According to r2SCAN+rVV10, the band of the bend of OH bonded to Hf (2 modes per cell) at the reacting site before the step Hf-O-H* + Zr(NMe2)4 → Hf-O-Zr(NMe2)3* + HNMe2 (earlier: HfCl4 binds at O-H and loses Cl as HCl, then H2O replaces the grafted group's Cl with OH, releasing HCl (three times)) on α-cristobalite SiO$_{2}$(101) surface with 4.9 single silanol groups per nm² (computational cell 1.6 nm² in area) (remark: such values missed their lab check in r2SCAN+rVV10; less sure, as it couples to atoms that were held) has an intensity-weighted band centre (harmonic) of 645 1/cm and a harmonic wavenumber after deuteration (H → D) of 480 1/cm.